Simulation summary

Compound  Symmetry  System  Method  Remark  Result
Sc₂IrPt  P4/mmm, No. 123  (110)-oriented surface, 6.8 Å film  HSE  doubtful  DOS near EF (about ±0.2 eV) 0.482 states/eV per atom
BaScAu  P4/nmm, No. 129  -  r2SCAN+D3(BJ)-ATM  -  DOS near EF (about ±0.2 eV) 1.496 states/eV per atom
Rh₂CoSe₆  -  (100) film, about 9 Å thick (on the ordered crystal's own axes), with S for the outermost Se  GGA-PBEsol  doubtful: the average over energy may be far from the value at the Fermi level itself, and can even change the other way  DOS near EF (about ±0.2 eV) 0.763 states/eV per atom
FeCuO  P4/nmm, No. 129  -  MVS  not the ground state  DOS near EF (about ±0.2 eV) 0.621 states/eV per atom; spin polarization ratio near the Fermi energy -81.68 %; largest atomic spin magnetic moment 3.685 μ_B
Y₂CuGa  Fm3̄m, No. 225  (110)-oriented surface, 7.4 Å film  r2SCAN+SOC  -  DOS near EF (about ±0.2 eV) 0.622 states/eV per atom
Co₂WSi₂  I4/mmm, No. 139  (100)-oriented surface, 5.3 Å film  GGA-PBEsol  -  DOS near EF (about ±0.2 eV) 0.964 states/eV per atom
Ti₂MoFe  P4/mmm, No. 123  (110)-oriented surface, 6.4 Å film  GGA-PBEsol  -  DOS near EF (about ±0.2 eV) 1.329 states/eV per atom; spin polarization ratio near the Fermi energy -8.39 %; largest atomic spin magnetic moment 1.186 μ_B
Pd₄Si  P4/nbm, No. 125  -  HSE  -  DOS near EF (about ±0.2 eV) 0.322 states/eV per atom